First-principles data

Formula, Space group, System, Functional, Remark, Result
PtPdGeSi, P2_1/m, "(010) surface, 3.6 Å thick layer", LDA, -, density of states within about 0.2 eV of the Fermi level 0.632 states/eV per atom
AuAlGa, F-43m, "(110) surface, 4.3 Å thick layer", PBEsol, -, density of states within about 0.2 eV of the Fermi level 0.464 states/eV per atom
Ti5VN6, C2/m, "(100) surface, 6.3 Å thick layer", LDA, -, density of states within about 0.2 eV of the Fermi level 0.440 states/eV per atom
LiFeP, P4/nmm, "(100) surface, 3.6 Å film", PBE, "doubtful: the average over energy may be far from the value at the Fermi level itself, and can even change the other way", density of states within about 0.2 eV of the Fermi level 0.985 states/eV per atom
VSnO4, Cmmm, "(100) surface, 9.7 Å thick layer", PBEsol, -, density of states within about 0.2 eV of the Fermi level 0.221 states/eV per atom; spin polarisation near the Fermi level 99.96 %; largest spin moment on one atom 0.816 μB
thorium digermanide, Cmcm, "(001) surface, 6.0 Å thick layer", r2SCAN, doubtful, density of states within about 0.2 eV of the Fermi level 0.456 states/eV per atom
germanium, -, -, PBE+D3(BJ), doubtful, density of states within about 0.2 eV of the Fermi level 0.018 states/eV per atom
Cu2Al3, R-3m, -, r2SCAN, -, density of states within about 0.2 eV of the Fermi level 0.299 states/eV per atom